DFT-PBEsol gives a thin (11-20)-oriented layer of YPd2Sb (film thickness ~11 Å, plane indexed on the ordered lattice) an electron work function of 4.1 eV.